How well do first-principles methods describe Ge2InSbTe5 (P-3m1)?

Density: lab: 6.4356 g/cm³ (trigonal, X-ray density from lattice parameters) | calculated: rev-vdW-DF2 6.295 g/cm³